DFT results

hybrid DFT (HSE06) run on KTlInTaSe₄ in #23 finished: ΔEf = -0.83 eV atom⁻¹
hybrid DFT (HSE06) run on Sc₂CoNi₅B₄ in #65 finished: calculated E_gap = 0.00 eV
HSE06+D3(BJ) run on NbTe₂Br₂ in #2, +1.5% equibiaxial strain in (001) finished: calculated smallest direct gap = 1.183 eV
PET-OMAD-S (machine-learned potential) run on Mg5ZnS2Te4 in P3m1 finished: lowest ω_opt(Γ) (< 0 if imaginary) = 22.34 1/cm